Simulation summary

r²SCAN predicts that an O atom (bonded to 3 In and 1 Zn; 3.07 Å from the defect) at an O vacancy holding two H (charge +2; as one H on metal and a hydroxyl; the missing O was bonded to 2 In and 2 Zn; nearest metals Zn at 1.7 Å, Zn at 1.9 Å, In at 2.9 Å, In at 3.4 Å and Ga at 3.5 Å) in InGaZnO$_{4}$ (amorphous, quench rate = 270 K/ps) (remark: not checked against measurements; a learned potential made the glass; includes a lasting rearrangement of the glass; without the cell's charged background, about 0.2 eV higher per unit of positive charge; with the core hole its sign may differ) has an initial-state O 1s core-level binding energy shift relative to the O average in the defect-free film of -0.08 eV and an initial-state O 1s core-level binding energy shift relative to the same atom in the defect-free structure of -0.25 eV.